Simulation summary

Crystal & Space group & System & Theory & Remark & ρ(300 K) [μΩ·cm] \\
\hline
monoclinic MoZr$_{4}$ & C2/m & lattice parameters set to Ta$_{4}$Mo values & PBEsol & - & 45 \\
cubic Ag$_{2}$InTi & F$\bar{4}$3m & - & PBEsol & - & 33 \\
tetragonal MgZr$_{3}$ & I4/mmm & - & r2SCAN & - & 67 \\
ScAgSn & P63mc & - & r2SCAN & doubtful & 33 \\
tetragonal Ag$_{2}$ScY$_{3}$ & P4/mmm & lattice parameters set to LaY$_{3}$Ag$_{2}$ values & r2SCAN & - & 60 \\
ZrTaRu2 & Fm-3m & - & r2SCAN & doubtful: two programs disagree under PBEsol & 32 \\
trigonal Al$_{2}$C$_{2}$Hf$_{3}$Zr & P3m1 & - & r2SCAN & - & 17 \\
rhombohedral N$_{3}$W$_{2}$Zr & R32 & - & r2SCAN & - & 48 \\
Ta5Ru3 & Cmmm & - & PBEsol & - & 29 \\
orthorhombic B$_{4}$NbTa$_{2}$ & Immm & lattice parameters set to Ta$_{2}$VB$_{4}$ values & PBEsol & - & 7 \\
Ta4C2PS & P-6m2 & - & PBEsol & - & 33 \\
BaCu2As2 & P4/mmm & - & PBEsol & - & 28 \\
Ba2AuCu & Fm-3m & - & r2SCAN & - & 29 \\
orthorhombic Cu$_{4}$GaLa & Cmmm & - & PBEsol & - & 20 \\
Ti$_2$AlO & P6$_3$/mmc & - & r2SCAN & - & 57 \\
tetragonal Al$_{4}$Ir$_{5}$Li & P4/mmm & lattice parameters set to Ir$_{5}$ZnAl$_{4}$ values & PBEsol & - & 4 \\